Calculated properties

bare non-crystalline InGaZnO4, F atom (in ClF2; bonded to Cl) of reacted ClF3 (split into ClF2 (on In and O) and F (on Zn)), θ = 0.86 nm⁻²
functional: PBEsol ΔSCF on r2SCAN+rVV10 geometries
remark: its lab check passed, but had no case like this; one small patch, and a learned potential made the glass; other products may be lower; less sure, as electrons probably drifted into a level that the hole pulls down
EB(F 1s) (adsorbate-free surface E_vac = 0, calibrated to one experimental line): 691.99 eV